First-principles data

| Crystal | Space group | System | Theory | Remark | ΔE_sub [eV] |
|---|---|---|---|---|---|
| Ir2Pd | I4/mmm | Ag at the Ir position (Ag_{Ir}), 1 in 18 | PW91 | doubtful: it includes the strain energy of another functional's geometry | 1.12 |
| MgZn3O4 | P3m1 | N at the O position (N_{O}) (site 1 of 4), 1 in 16 | GGA-PBE | - | 4.83 |
| WMo3N4 | P-6m2 | C at the N position (C_{N}) (next to 6 Mo), 1 in 16 | LDA | - | 0.97 |
| LaB5C | P4mm | N substituting for C, 1 in 4 | LDA | doubtful: it includes the strain energy of another functional's geometry | 0.62 |
| Co3Pd | Pmm2 | In at the Pd position (In_{Pd}), 1 in 8 | PET-OMat-S (machine-learned potential) | - | 0.56 |
| RuNiGe2 | Pmn2_1 | Ir at the Ru position (Ir_{Ru}), 1 in 8 | PET-OMAD-S (machine-learned potential) | - | -0.02 |
| Pb4CdSnTe6 | P-3m1 | Sb at the Pb position (Sb_{Pb}) (site 2 of 2), 1 in 12 | r²SCAN | doubtful: it includes the strain energy of another functional's geometry | 1.51 |
| HgZnSSe | Pmm2 | P at the Se position (P_{Se}), 1 in 8 | PET-OMat-S+D3(BJ) (machine-learned potential) | - | 1.24 |
| rock-salt YSe | Fm-3m | P substituting for Se, 1 in 16 | r²SCAN | - | -0.31 |
| Cu2HgBr4 | I-42m | Cd at the Hg position (Cd_{Hg}), 1 in 5 | GGA-PBEsol | - | -1.01 |
| costibite (CoSbS) | - | Bi at the Sb position (Bi_{Sb}), 1 in 8 | r²SCAN+rVV10 | doubtful: it includes the strain energy of another functional's geometry | 0.60 |
| CoAg | R-3m | Ni substituting for Ag, 1 in 16 | MACE-MPA-0 (machine-learned potential) | - | -0.37 |
| ScAlN2 | Cm | Si at the Al position (Si_{Al}) (site 1 of 2), 1 in 9 | r²SCAN | - | 1.21 |
| MoReS2Te2 | Imm2 | As at the S position (As_{S}) (next to 2 Mo and 1 Re), 1 in 8 | r²SCAN | - | 1.49 |
| TiNbAlC | P-6m2 | Hg substituting for Al (next to 6 Al and 6 Ti), 1 in 8 | AM05 | doubtful: it includes the strain energy of another functional's geometry | 0.39 |
| Ga3Al2As4Sb | Cm | Ge at the Ga position (Ge_{Ga}) (site 3 of 3), 1 in 9 | GGA-PBEsol | doubtful | 1.05 |
| CoCu | P63/mmc | Fe substituting for Cu, 1 in 18 | GGA-PBEsol | - | -0.10 |
| PbSnSe2 | P1 | Bi at the Pb position (Bi_{Pb}) (site 1 of 3), 1 in 6 | PW91 | doubtful: it includes the strain energy of another functional's geometry | 0.82 |
| Ga2AsBi | R3m | Te at the As position (Te_{As}), 1 in 13 | r²SCAN | doubtful: it includes the strain energy of another functional's geometry | 0.34 |
| filled skutterudite LaOs4P12 | Im-3 | Sb substituting for P, 1 in 24 | GGA-PBE | doubtful: it includes the strain energy of another functional's geometry | 1.81 |
| L10 AuCu | - | Ag at the Cu position (Ag_{Cu}), 1 in 16 | PET-OMat-S (machine-learned potential) | - | 0.23 |
| SnSiO4 | P-421m | In substituting for Sn, 1 in 4 | r²SCAN | - | 1.91 |
| InGaAl3As5 | R3m | Ge substituting for Al (site 3 of 3), 1 in 12 | PET-OMAD-S (machine-learned potential) | - | 1.12 |
| RbKAl2F8 | Cmmm | Si at the Al position (Si_{Al}), 1 in 4 | GGA-PBEsol | - | 5.47 |